DFT results

Crystal	Space group	Method	Volume [Å³/atom]
PtAl	P4/nmm	PET-OMat-S (machine-learned potential)	15.2